First-principles data

| crystal | case | functional | remark | reaction energy of passivation referenced to N2 and H2 molecules (exothermic < 0), Fermi level at amorphous InGaZnO4 mid-gap [eV] | passivation reaction energy using NH3 as the source and giving off H2 (negative for exothermic), with E_F at mid-gap of amorphous InGaZnO4 [eV] |
|---|---|---|---|---|---|
| V_O + NH complex near the a-Al2O3/a-InGaZnO4 interface | 1.5 Å into the a-InGaZnO4 from interface 1 | HISS | one site in one model; a nearby site is lower; a lower state of another sort isn't counted; a lower structure may be missing; the passivant doesn't stay bonded at the defect; includes a wider rearrangement of the stack; an unsure charge correction; not checked against measurements | -1.87 | -0.64 |